Computed values

BaMgAu2Zn (F222) by HSE06 hybrid DFT → calculated band gap 0.00 eV
tetragonal TaTiW$_{6}$ (P4/mmm) by DFT (PBEsol) → lowest zone-center optical phonon frequency (negative if imaginary) 128.1 cm-1, phonon-limited in-plane resistivity ρ$_{ab}$ at 300 K 4.522 uOhm cm, ρ$_{c}$ (phonon-limited, 300 K) 4.500 uOhm cm, electron-phonon coupling strength λ 0.198, mean free path of electrons at 300 K 19.80 nm